DFT results

r2SCAN run on ZrGaAl₂(213) (I4/mmm) finished: WF = 3.9 eV